## tetragonal TiMn2Fe5 (I4/mmm), 5 GPa
DFT-PBEsol results
remark: doubtful
net magnetization: 0.51 Bohr magnetons per atom